DFT results

- ordered Sn$_{0.5}$Ge$_{0.5}$O$_{2}$ (Pmn2$_{1}$), Al substituting for Ge, 1 of 4 replaced: HSE06+D3(BJ) calculated widest DOS gap near the Fermi level E$_{F}$ 2.293 eV, calculated energy gap between occupied and unoccupied states 0.000 eV
- ordered Cs$_{0.5}$Rb$_{1.5}$PdBiAs (Amm2): DFT-PBE mean interatomic distance between rubidium and its 2 nearest neighbouring atoms 3.506 Å